Calculated properties

Formula & Case & Theory & Remark & Result \\
\hline
hydroxylated α-cristobalite SiO2(101) (single silanols, 4.9 OH/nm²) & reaction Sn-O-H* + SiH3(NiPr2) → Sn-O-SiH3* + HNiPr2 (next cycle's ligand exchange; following O-H* + SnCl4 → O-SnCl3* + HCl and then O-SnCl3* + H2O → O-SnCl2(OH)* + HCl and then O-SnCl2(OH)* + H2O → O-SnCl(OH)2* + HCl and then O-SnCl(OH)2* + H2O → O-Sn(OH)3* + HCl; the grafted Sn is bonded to one O and one OH of the surface), slab area 1.63 nm² per cell & rev-vdW-DF2//r²SCAN+rVV10 & r2SCAN+rVV10 missed its lab check on barriers; a barrierless path may exist; other bonds change too; the starting surface has a lower form & reverse activation energy (largest rise from a minimum to a saddle point) 1.26 eV; overall barrier height including desorption, max(E_j − E_i) over all states i and later states j 0.82 eV \\
Si dangling bond with two Si and one O back bonds near the Si(001)/HfO2 interface & 0.4 Å into the Si from interface 1, the upper (001) face of Si against HfO2, total charge 0, reaction: Si-H + H2O → Si-OH + H2 & RPBE & one path at one site in one model; more than one step, with one saddle converged; not checked against measurements & reverse activation energy 2.09 eV \\
bare GaAs(110) slab & etch step *AsH2 + *AsH → *As + AsH3(g) (AsH3 forming from AsH2 and a neighbouring AsH; once the site has reacted with 3 HF), supercell cross-section 1.35 nm² & RPBE//r²SCAN+rVV10 & not checked against measurements; a higher saddle may lie on the way; the initial surface may have a lower form; the product's form varies between like surfaces; the reference surface relaxed to a lower form; the saddle covers only a later part of the step; the saddle covers only part of the step & transition-state energy relative to the adsorbed products 1.11 eV \\
amorphous HfO2 with 6.7 OH per nm² & reaction O-AlMe2* + H2O → O-AlMe(OH)* + CH4 (co-reactant's ligand exchange; following O-H* + AlMe3 → O-AlMe2* + CH4; the grafted Al is bonded to one O and one OH of the surface), 1.19 nm² cell & rev-vdW-DF2//r²SCAN+rVV10 & r2SCAN+rVV10 missed its lab check on barriers; a higher saddle may lie on the way; one patch of a glass that a learned potential made; other bonds change too; the barrier may be largely the molecule's release from another site & barrier for the back reaction of the adsorbed products 1.25 eV \\
Ge dangling bond with two Ge and one Si back-bond near the SiO2/Si0.25Ge0.75(001) interface, the Si0.25Ge0.75 relaxed & 0.5 Å into the Si0.25Ge0.75 from interface 2, total charge 0, reaction: Ge• + H2O → Ge-OH + H & r2SCAN & one path at one site in one model; the released atom ends up bonded, not free; an end point may not be fully relaxed; more than one step, with one saddle converged; the path dips below its end; not checked against measurements & reverse activation energy 0.27 eV \\
hydrogen-covered silicon (001)-2×1 surface containing nonrebonded SB steps & reaction BH3(g) + H* → BH2* + H2(g) (exchange with a surface group; the two bonds swap partners) at a surface Si atom at a step's edge, periodic surface cell, 4.73 nm² & RPBE//r²SCAN+rVV10 & not checked against measurements; a higher saddle may lie on the way; the saddle covers only a later part of the step; the saddle covers only part of the step & barrier for the back reaction of the adsorbed products 0.34 eV \\
As dangling bond (backed by three Ga) near the interface of HfO2 on GaAs(110) & 1.2 Å into the GaAs from interface 2, the lower (110) face of GaAs against HfO2, total charge 0, reaction: As• + H2O → As-OH + H & r2SCAN & one path at one site in one model; the released atom ends up bonded, not free; an end point may not be fully relaxed; the end is hardly a minimum; the climb out of an intermediate well exceeds this barrier; more than one step, with one saddle converged; not checked against measurements & reverse activation energy 0.00 eV \\
GaN(0001) at θ(Cl) = 0.75 ML with respect to top-layer Ga & etch step *GaCl + *N + HF(g) + HF(g) → *GaCl-F + *N-H + HF(g), where F is shared with Ga and Ga (HF splitting its H-F bond over GaCl and N, with a second HF as the proton's relay), site with one N atom initially bonded to four Ga atoms (1.93, 1.94, 1.95, 1.98 Å), 1.05 nm² surface cell & r²SCAN+rVV10 & not checked against measurements; a higher saddle may lie on the way; other bonds change too; the polar slab has an unscreened field; the product isn't quite the equation's; the saddle covers only a later part of the step; the saddle covers only part of the step & E_TS − E_intermediate for the reverse step 0.78 eV \\
•Ga≡N3 defect near the interface of SiO2 on polar-face Al0.25Ga0.75N & 0.6 Å into the Al0.25Ga0.75N from interface 1, the metal face, (0001), of Al0.25Ga0.75N against SiO2, total charge 0, reaction: among the atoms of Ga• + H2O, a step that breaks Ga-O and O-H and forms Al-O, Ga-H, Ga-O and Ga-O & HISS & one path at one site in one model; a more direct path may be much lower; an end point may not be fully relaxed; may include a change elsewhere in the stack; the end is hardly a minimum; the climb out of an intermediate well exceeds this barrier; more than one step, with one saddle converged; the products have a lower arrangement; no saddle lies above both ends; not checked against measurements & reverse activation energy 0.00 eV \\
clean AlN(10-10) surface & reaction Ga(CH3)3(g) → Ga(CH3)2* + CH3* (dissociative adsorption; Ga(CH3)2 goes to the N atom and CH3 to the Al atom) at two top atoms that face each other across a trough (bare Al and bare N), periodic surface cell, 1.23 nm² & RPBE//r²SCAN+rVV10 & r2SCAN+rVV10 missed its lab check on barriers; a higher saddle may lie on the way; the saddle covers only a later part of the step; the saddle covers only part of the step; the saddle may be that of another motion & reverse activation energy 0.45 eV \\
fivefold site on the (100) surface of ScF3 & ligand transfer F* + BCl3 → Cl* + BFCl2, which hands Cl to a top Sc atom (originally bonded to 5 F; already with 2 Cl in place of as many F), 1.62 nm^2 surface supercell & HSE06-D3(BJ)//r²SCAN+rVV10 & r2SCAN+rVV10 missed its lab check on barriers; a higher saddle may lie on the way; other bonds change too; the saddle covers only a later part of the step; the saddle covers only part of the step & E_TS − E_products(ads) 0.97 eV \\
Si dangling bond with two Si and one O back bonds near the Si(001)/Al2O3 interface & 0.6 Å into the Si from interface 1, the upper (001) face of Si against Al2O3, total charge 0, reaction: Si• + H2S → Si-SH + H & RPBE & one path at one site in one model; the bonds that change differ from those named; the released atom ends up bonded, not free; only one step of a longer route, starting from an intermediate; not checked against measurements & reverse activation energy 0.10 eV \\
a Ge dangling bond (backed by two O and one Ge) near the interface of GeO2 on Ge(001) (model 2) & 1.1 Å into the amorphous GeO2 from interface 1, total charge 0, reaction: Ge-H + H2O → Ge-OH + H2 & HISS & one path at one site in one model; an end point may not be fully relaxed; more than one step, with one saddle converged; the path dips below its end; not checked against measurements & reverse activation energy 1.12 eV \\
Si-centred dangling bond with O₂Si back-bonds near the interface of SiO2 grown on Si(110) & 1.4 Å into the amorphous SiO2 from interface 1, total charge 0, reaction: Si-H + NH3 → Si-NH2 + H2 & r2SCAN & one path at one site in one model; an end point may not be fully relaxed; more than one step, with one saddle converged; not checked against measurements & reverse activation energy 2.08 eV \\
an O vacancy near the interface of amorphous HfO2 on amorphous SiO2 (model 2) & 1.2 Å into the amorphous SiO2 from interface 1, total charge 0, reaction: Si-Si + H2 → Si-H + H-Si & RPBE & one path at one site in one model; an end point may not be fully relaxed; may include a change elsewhere in the stack; the products have a lower arrangement; not checked against measurements & reverse activation energy 1.76 eV; reaction energy 0.86 eV \\
β-Si3N4(0001) with NH2 and NH coverages of 6.0 and 6.0 nm⁻² & etch step (*N)2(*NH)Ti(NH2) + HF(g) + H2O(g) → (*N)2(*NH)TiF + H2O(g) + NH3(g) (HF replacing NH2, with H2O as the proton's relay; Ti in place of the reacting Si atom), supercell cross-section 1.50 nm² & rev-vdW-DF2//r²SCAN+rVV10 & r2SCAN+rVV10 missed its lab check on barriers; a higher saddle may lie on the way & transition-state energy relative to the adsorbed products 0.80 eV \\
H-covered 4H-SiC(0001) surface with steps one bilayer high & reaction SiH4(g) + H* → SiH3* + H2(g) (exchange with a surface group; the molecule's Si atom gives one of its own H atoms to the leaving group, and takes the surface's) at a surface C atom at a step's edge, periodic surface cell, 2.62 nm² & HSE06-D3(BJ)//r²SCAN+rVV10 & not checked against measurements; a higher saddle may lie on the way; the saddle covers only a later part of the step; the saddle covers only part of the step & barrier for the back reaction of the adsorbed products 2.82 eV \\
hydroxylated β-Ga2O3(010) with surface densities of 5.8 nm⁻² terminal OH and 5.8 nm⁻² bridging OH & etch step *Ga + *OH + HI(g) → *Ga-I + H2O(g) (HI turning OH into H2O), supercell cross-section 1.37 nm² & r²SCAN+rVV10 & not checked against measurements; a barrierless path may exist; a higher saddle may lie on the way; the saddle covers only a later part of the step; the saddle covers only part of the step & transition-state energy relative to the adsorbed products 0.42 eV \\
an O vacancy near the interface of Si4O5N2 on Si(001) & 0.8 Å into the amorphous Si4O5N2 from interface 1, total charge 0, reaction: among the atoms of Si-Si + HF, a step that breaks F-H and forms Si-F and Si-H & RPBE & one path at one site in one model; a more direct path may be much lower; an end point may not be fully relaxed; may include a change elsewhere in the stack; more than one step, with one saddle converged; the path dips below its end; the products have a lower arrangement; not checked against measurements & reverse activation energy 2.90 eV \\
Ga dangling bond (two Sb and one O neighbours) near the interface of Al2O3 on Ga-terminated GaSb(001) & 0.2 Å into the GaSb from interface 1, the upper cation-terminated (001) face of GaSb against Al2O3, total charge 0, reaction: Ga• + H2O → Ga-OH + H & HISS & one path at one site in one model; the released atom ends up bonded, not free; more than one step, with one saddle converged; the products have a lower arrangement; not checked against measurements & reverse activation energy 1.05 eV \\
regular silicon–oxygen bond near the interface of amorphous SiO2 on β-Ga2O3(-201) & 1.7 Å into the amorphous SiO2 from interface 1, total charge 0, reaction: Si-O + H2 → Si-H + H-O & RPBE & one path at one site in one model; the bonds that change differ from those named; an end point may not be fully relaxed; more than one step, with one saddle converged; not checked against measurements & reverse activation energy 1.45 eV \\
(110) surface of RuAl with 1.0 terrace F per nm² & etch step *RuF3 + *F → RuF4(g) (the Ru is an adatom, and takes F from the terrace), 1.00 nm^2 surface supercell & r²SCAN+rVV10 & not checked against measurements; a higher saddle may lie on the way; its electronic state is in doubt; r2SCAN+rVV10's magnetism here may be an artefact & E_TS − E_products(ads) 0.16 eV \\
SiO2 on Si0.5Ge0.5(001) strained to Si & Si dangling bond (backed by two Si and one Ge, a centre of the Pb family) near the interface, 0.9 Å into the Si0.5Ge0.5 from interface 1, total charge 0, reaction: Si-F + H2O → Si-OH + HF & HISS & one path at one site in one model; not checked against measurements & reverse activation energy 1.06 eV \\
dimerized Ge(100)-(2×1) with one terminal Ge-H bond per dimer atom & etch step (*Ge)GeCl3 → *GeCl + GeCl2(g) (GeCl2 leaving; once the site has reacted with 2 HCl), supercell cross-section 1.28 nm² & RPBE//r²SCAN+rVV10 & r2SCAN+rVV10 missed its lab check on barriers; may include the relief of strain in an etched pit & transition-state energy relative to the adsorbed products 0.64 eV \\